Simulation summary

cubic CdTe (F-43m, no. 216), uniaxial deformation normal to the (110) planes, Poisson effect suppressed / DFT (r2SCAN) (remark: not checked against measurements; in r2SCAN an instability sets in before the peak) / ideal strength with lateral strains fixed at zero (first peak in true stress) 6.88 GPa / ε<sub>eng</sub> at peak tensile stress 21 % / ideal strength divided by the uniaxial-strain modulus 0.109